| crystal | space group | method | D(E) averaged from about 0.4 eV below to about 0.4 eV above E_F [states/eV per atom] | VRH shear modulus G [GPa] | Young's modulus E in the Hill approximation [GPa] | stiffness matrix element C11 [GPa] | stiffness matrix element C12 [GPa] | stiffness matrix element C13 [GPa] |
|---|---|---|---|---|---|---|---|---|
| hexagonal GaHf₆Sb₂ | P6̄2m | DFT (PBEsol) | 0.391 | 65.21 | 167.7 | 224.7 | 94.54 | 93.64 |